With DFT-HSE06, we obtain for silicon replacing oxygen in trigonal NbLiO3 (remark: a charge may not be stable; the host's gap is unsure) a transition level above valence band (-1/-2) of 4.99 eV and a transition level below conduction band (-1/-2) of 0.24 eV.